DFT results

According to HSE06, substitutional C on the Si site near the SiO2/4H-SiC(1-100) interface (d = 1.3 Å into 4H-SiC (interface 2), bonds to 3 C + 1 O) (remark: one site in one model; one charge is only metastable; this method missed its lab check) has an Et − Ev (+1/0), 4H-SiC of -0.29 eV, a depth of the +1/0 charge transition level below the conduction band edge of 4H-SiC of 3.42 eV, a trap energy ET − EV for the +1/0 transition, with respect to the a-SiO2 valence band of 2.21 eV, a conduction band minimum of amorphous SiO2 minus the (+1/0) charge transition level of 5.26 eV, an Et − Ev (0/-1), 4H-SiC of 4.04 eV and a depth of the 0/-1 charge transition level below the conduction band edge of 4H-SiC of -0.91 eV.
At the HISS level, V_C near the Al2O3/4H-SiC(0001) interface (C-terminated (000-1) 4H-SiC/Al2O3 interface 2, site 5.9 Å from it on the 4H-SiC side, bonded to 4 Si) (remark: one site in one model; the same calculation in HSE06 missed its lab check) shows an Et − Ev (+2/+1), 4H-SiC of 1.93 eV, an Et − Ev (+1/0), 4H-SiC of 2.05 eV and an Et − Ev (0/-2), 4H-SiC of 3.23 eV.